First-principles data

Crystal	Case	Functional	Remark	Quadrupole coupling C_Q of ¹⁷O [MHz]
amorphous InGaZnO4	O atom (bonded to 1 In and 2 Zn; 3.42 Å from the defect) at an O vacancy (charge 0; the missing O was bonded to 1 In, 1 Ga and 2 Zn; nearest metals Ga at 1.5 Å, Zn at 1.7 Å, In at 2.3 Å, Zn at 2.6 Å and Zn at 3.3 Å)	LAK on r²SCAN geometries	such values missed their lab check; a learned potential made the glass	5.45